According to r2SCAN, BaGaAlS4 [P4/nbm] has a mean electron effective mass of 0.40 electron masses.
At the r2SCAN level, ordered Cs0.5K1.5Se [P-4m2] shows a mean electron effective mass of 0.34 electron masses.
At the mTASK level, monoclinic RbCN shows a mean electron effective mass of 1.45 electron masses.
According to r2SCAN, Ag2AlBSe4 [I-4] has a mean electron effective mass of 0.16 electron masses.
According to PBEsol, AgMgAlTe3 [Cm] has a mean electron effective mass of 0.14 electron masses.
According to TASK, GaPbIO6 [P312] has a mean electron effective mass of 0.63 electron masses.
According to PBEsol+D3(BJ), Rb3Li2I5 [Immm] has a mean electron effective mass of 0.27 electron masses.
According to LDA, RbCdIrCl6 [P312] (remark: doubtful) has a mean electron effective mass of 3.65 electron masses.
According to r2SCAN, Na2BaSnCl6 [R3] has a mean electron effective mass of 1.18 electron masses.
According to r2SCAN, MgSiPSb [I212121] has a mean electron effective mass of 0.26 electron masses.
At the TASK level, NaIrS2 [P3m1] shows a mean electron effective mass of 0.49 electron masses.
According to rSCAN, LiNbPtHg [F-43m] has a mean electron effective mass of 1.90 electron masses.